Simulation summary

r2SCAN+rVV10 gives the band of the bend of OH bonded to Si (mixed with the Si-O stretch of OH bonded to Si; one mode per cell) at the reacting site after the step O-H* + Ir(MeCp)(chd) → O-Ir(chd)* + MeCpH (chd = 1,3-cyclohexadiene) on α-cristobalite SiO2(101) surface with 4.9 single silanol groups per nm² (A_cell = 1.6 nm²) (remark: the product may have lower forms) a fraction of the band's vibrational character from the assigned motion of 55 %.